Calculated properties

Ti3Zn3N [Fd-3m, #227]; vdW-DF-cx (remark: doubtful: it includes the strain energy of another functional's geometry); formation energy -0.9 eV/atom
La3NiSi3 (010) surface [Imm2, #44], 10.8 Å film; EV93; density of states within about 0.2 eV of the Fermi level 1.008 states/eV per atom
RbKMgSnTe4 [I222, #23]; DFT (PBEsol); calculated band gap 0.9 eV
Ta2NbSi2 [P4/mbm], (100) surface, 13.4 Å film; r2SCAN+rVV10; work function 4.5 eV
Fe5Ge [P-3m1], (11-20) surface, 8.0 Å film; DFT (PBEsol); surface energy 2.5 J/m2
Y5Au4Al (110) surface [P4/mmm, #123], 10.1 Å film; GAM (remark: doubtful: it includes the strain energy of another functional's geometry); surface energy 1.1 J/m2
Mg2Si3O8 [C2/m, #12]; optB88-vdW; calculated smallest direct gap 5.947 eV
ordered Cd0.5Zn0.5In2O4 [C2/m, #12], neutral O vacancy defect (next to 3 In and 1 Zn), 28-atom cell, from the pure elements; PBEsol+D3(BJ) (remark: doubtful: it includes the strain energy of another functional's geometry); formation energy 3.8 eV
Sc6ZnAl5 (010) surface [Cmmm, #65], 14.2 Å film; r2SCAN meta-GGA; mean distance to the nearest neighbour 2.906 Å; distance between the film's outermost nuclei 12.26 Å; shortest distance between two atoms 2.887 Å
CaCu4In8 [C2/m, #12]; HSE06 hybrid DFT; density of states within about 0.4 eV of the Fermi level 0.280 states/eV per atom
SrZn2GaGe [Fmm2, #42]; r2SCAN meta-GGA; density of states within about 0.4 eV of the Fermi level 0.223 states/eV per atom
Mg3VRh4 [P4/mmm], (110) surface, 8.6 Å film; DFT (PBEsol); net magnetic moment 0.0 μB/atom
AlBP2 [Pmn2_1, #31]; HISS; calculated widest gap near the Fermi level 1.498 eV; calculated gap between filled and empty levels 1.498 eV
Ba2Au2Al6Si3 [I4mm, #107], Cd on the Al site (next to 1 Al and 4 Au), 1 in 12; r2SCAN meta-GGA; lattice constant a 4.455 Å; lattice constant c 27.49 Å; mean distance from the doped site to its 5 nearest neighbours 2.802 Å; change in volume per atom 1.027 %
Ru4Ir3RhCo6 [Pm, #6]; DFT (PBEsol); net magnetic moment 0.7 μB/atom
Co3AsO8 [R-3m, #166], Te on the As site, 1 in 4; HSE06 hybrid DFT (remark: doubtful: the cells may be in different spin or electronic states, so their differences needn't come from the stated change); substitution energy -0.5 eV